First-principles data

4H-SiC (P63mc) doped with gallium to 3.0×10²¹ cm⁻³ (6.25% of the silicon sites), neutral dopants periodically arranged on hexagonal sites (4 C neighbors, symmetry 3m), undoped lattice constants from r2SCAN, SOC omitted | HSE06 on r2SCAN geometries (remark: not checked against measurements; another form is close in energy, and other methods may prefer it; unreliable, as the coarse k-mesh may polarize the carriers falsely; its carriers are neither clearly free nor bound) | exchange splitting of the conduction band minimum (minority minus majority spin): 0.019 eV
amorphous SiO_x (x = 1.75) in a supercell of composition Si₄₀O₇₀, one He atom, static geometry at the minimum-energy site of one simulation cell, centre 3.12 Å from the closest atom of the guest-free glass, closest contact He···O = 3.12 Å | r2SCAN+rVV10 (remark: the glass is a bond-switching model; a structure isn't fully relaxed) | net charge on the He atom by Bader partitioning: -0.01 e | greatest distance moved by any atom of the glass: 0.02 Å | glass strain energy: 0.00 eV
clean (001) face of TiSi₂ in the C54 structure, C atom (bonded to H and 2 C; one of 4 alike) of intact adsorbed RuCp2, adsorbed at a surface density of 0.64 × 10¹⁴ per cm² | r2SCAN on r2SCAN+rVV10 geometries (remark: the thin slab distorts; the surface is metastable, as it has a lower form; partly dissociated, with a bond stretched by over 18%; a bond of the surface opens) | C Bader charge (ground state): -0.21 e | core-hole-induced increase in the adsorbate's Bader electron count (overestimates CT): 0.62 | initial-state ΔBE(C 1s) range across like atoms (max − min): 0.51 eV
low quartz (silicon(IV) oxide), complex of substitutional Al on the Si site and substitutional C on the Si site, charge-state-specific ground-state geometry | DFT-HSE06 (remark: not checked against measurements) | trap level Et − Ev (1+/0): 0.44 eV | pressure coefficient of ε(+1/0) − EV: 21 meV/GPa | pressure derivative of the (+1/0) level depth below the conduction-band minimum: 84 meV/GPa